Computed values

| compound | case | method | remark | vertical level above valence band of GaN (charge -2 to -3) [eV] | relaxation energy after the vertical transition (charge -2 to -3) [eV] | vertical level above valence band of GaN (charge -3 to -2) [eV] | relaxation energy after the vertical transition (charge -3 to -2) [eV] | mass-weighted displacement ΔQ between the charge states (-2/-3) [amu^½ Å] |
|---|---|---|---|---|---|---|---|---|
| an N vacancy near the interface of HfO2 on GaN(0001) | 0.9 Å into the GaN from interface 2, the N face, (000-1), of GaN against HfO2, at a site bonded to 3 Ga + 1 Hf | hybrid DFT (HSE06) | one site in one model; one charge is only metastable; this method missed its lab check; includes rebonding | 4.21 | 0.83 | 2.59 | 0.79 | 6.9 |